Calculated properties

Within HSE06-D3(BJ)//r²SCAN+rVV10 with a CCSD(T) cluster correction, the etch step (*O)3Si(CH3) + H2O(g) → (*O)3Si(OH) + CH4(g) (H2O replacing CH3) on a-SiO2 (4.1 Si-CH3/nm²) (Si site, reactant r(Si-O) = 1.61, 1.64, 1.66 Å and r(Si-C) = 1.84 Å, rupture of the 1.84 Å bond, A_cell = 1.45 nm²) (remark: not checked against measurements; one patch of a glass that a learned potential made; one site of one small amorphous model) is found to have a reactant adsorption energy (negative if bound) of -0.36 eV.
The reaction SiCl2(g) + H* → SiHCl2* (insertion in a surface bond) at a surface Si atom that is rebonded to a step on hydrogen-covered silicon (001)-2×1 surface containing rebonded SB steps (4.73 nm² supercell) was studied in ωB97M-V//r²SCAN+rVV10 (remark: not checked against measurements), where its adsorption energy before reaction (negative if bound) equals -0.65 eV and its reaction energy relative to the separated reactants equals -1.87 eV.